crystal, method, remark, dissociation energy at 0 K [eV]
gas-phase dissociation Si(NH2)(OMe)2⁺ → Si(NH2)(OMe) + OCH3⁺ (rearranged), ωB97M-V//ωB97X-D3(BJ), not checked against measurements, 4.07